Simulation summary

Task: estimate the DD-RSH-CAM result for Na_{Ga} in cubic GaP (remark: this charge state isn't settled).
Answer: distance from the Na atom to its nearest neighbour, P (charge +1) 2.70 Å and displacement of the Na atom from the lattice site (charge +1) 0.85 Å